formula  symmetry  case  method  remark  result  lab value
MgPb2Sn2S5 (11-20)  R3m  8.0 Å thick film  DFT (LDA)  doubtful: it includes the strain energy of another functional's geometry  surface energy per unit area 0.6 J m⁻²  -
GaAl2BP4  Amm2  Si_Al, site fraction 1/8  DFT-HSE06  doubtful: it includes the strain energy of another functional's geometry  energy of substitution 1.7 eV  -
CdGa2SnO6 (001)  C2/c  5.5 Å thick film  DFT-r2SCAN  -  electron affinity (EA) 4.4 eV  -
cadmium silicon phosphide chalcopyrite  -  Fe_Cd, site fraction 1/10  r²SCAN+rVV10  -  computed maximum bandgap in the neighbourhood of the Fermi energy 0.753 eV; computed E_gap (HOMO-LUMO) 0.753 eV  undoped CdSiP2 (I-42d): band gap 2.2 eV
Sc3Pd2Al3Ga  P-6  -  DFT-r2SCAN  -  cell volume per atom 18 Å³/atom  -
TiAu2Cu (110)  P4/mmm  8.4 Å thick film  DFT-r2SCAN  -  workfunction 4.5 eV  -
Co3PdNi  Cmcm  -  DFT-HSE06  -  computed E_gap 0.0 eV  -
Au2Zn2Al  Cmc21  -  DFT-PBEsol  -  density of states within about 0.2 eV of the Fermi energy 0.211 states/eV per atom  -
Rh3AuZn4  Pmmm  -  MS1  -  density of states within about 0.4 eV of the Fermi energy 0.316 states/eV per atom  -
AlTiSiN  P63mc  (10-10) surface, 12.3 Å film  DFT (LDA)  doubtful: it includes the strain energy of another functional's geometry  surface energy per unit area 1.5 J m⁻²  -
La6AlTe2  P-62m  (10-10) surface, 7.5 Å film  r²SCAN+D3(BJ)-ATM  -  density of states within about 0.2 eV of the Fermi energy 1.359 states/eV per atom  -
B2 TiRu  Pm-3m  La substituting for Ti, 6.25% La  DFT-r2SCAN  -  a 3.098 angstrom; mean distance between the dopant and its 8 nearest neighbours 2.797 angstrom; relative variation of the volume per atom 3.129 %  -
Co4Ga3Al (110)  P4/mmm  8.0 Å thick film  HISS  doubtful: it includes the strain energy of another functional's geometry  surface energy per unit area 2.1 J m⁻²  -
γ-Nb4N3  -  Ca_Nb (5-fold site), site fraction 1/20  DFT-r2SCAN  -  density of states within about 0.4 eV of the Fermi energy 0.399 states/eV per atom  -
tetragonal SrCuO2  -  -  PBEsol+DMFT  -  largest persistent d-electron local moment in the paramagnet 0.169 μB; instantaneous d-shell moment (maximum over sites) 0.754 μB  -
Ti7C2N5  R-3m  -  HISS  -  density of states within about 0.4 eV of the Fermi energy 0.265 states/eV per atom  -
LaIrAl  Pnma  neutral V_Ir, periodic cell with 24 atoms  DFT-r2SCAN  doubtful: the result may have an error that comes from the set-up or the analysis  mean radial displacement of the defect's first coordination shell (positive outward) 0.077 angstrom  -
La2Ni3Ge (11-20)  P-6m2  6.1 Å thick film  HISS  doubtful: it includes the strain energy of another functional's geometry  surface energy per unit area 1.4 J m⁻²  -
Sc4Pd2NiZn (11-20)  R-3m  9.2 Å thick film  DFT-HSE06  -  density of states within about 0.2 eV of the Fermi energy 0.661 states/eV per atom  -
RhAsTe  P213  -  HSEsol  -  computed E_gap 1.0 eV  -
CoNiSi4  Pmmn  -  DFT-PBEsol  -  cell volume per atom 13 Å³/atom  -
MgPb2I6  C2/m  isolated sheet, 2-layer slab  rVV10  -  ionization energy 6.2 eV  -
Pd12Sn3Bi  P4/mmm  neutral Pd_i, periodic cell with 32 atoms  TM  -  density of states within about 0.4 eV of the Fermi energy 0.333 states/eV per atom  -
VPdTe4  -  Cr_V in a sheet, site fraction 1/6  DFT-HSE06  doubtful: it includes the strain energy of another functional's geometry  energy of substitution 1.1 eV  -
Ti5Se8  C2/m  Br substituting for Se (site 3 of 3), 1 in 16  optB88-vdW  -  density of states within about 0.4 eV of the Fermi energy 0.767 states/eV per atom  -
LuWO4Cl  P-1  Te_Cl, site fraction 1/4  DFT-HSE06  doubtful  computed maximum bandgap in the neighbourhood of the Fermi energy 1.757 eV  -
Hf2CuGa2 (100)  P4/mbm  9.5 Å thick film  DFT-PBEsol  -  surface energy per unit area 2.1 J m⁻²  -
CaZn4Al2  I4/mmm  -  MACE-MPA-0 (machine-learned potential)  -  cell volume per atom 18 Å³/atom  -
BeZnCd8S4Te6  Pm  -  PET-OMat-S (machine-learned potential)  -  E_form -0.5 eV per atom  -
Co2P2O7 (cobalt pyrophosphate)  P21/c  (010) facet, 4.8 Å thick film  DFT-HSE06  not the ground state  electron affinity (EA) 3.7 eV  -
WGe2 (tungsten digermanide)  I4/mmm  Ti_W, site fraction 1/9  r²SCAN+D3(BJ)-ATM  -  density of states within about 0.4 eV of the Fermi energy 0.268 states/eV per atom  -
Zr6CuSb2  P-62m  In_Sb, 25% In-doped  PBEsol+DMFT  -  largest persistent d-electron local moment in the paramagnet 0.011 μB; instantaneous d-shell moment (maximum over sites) 0.530 μB  -